Computed values

At the HSE06 on r2SCAN geometries level, a Zn atom (bonded to 4 O at 1.91 to 2.13 Å) in amorphous InGaZnO4 with a low mass density of 4.75 g cm⁻³ (defect-free, melt-quenched sample 2) (remark: such values missed their lab check; a learned potential made the glass) shows a ⁶⁷Zn quadrupole coupling constant (C_Q) of 23.9 MHz.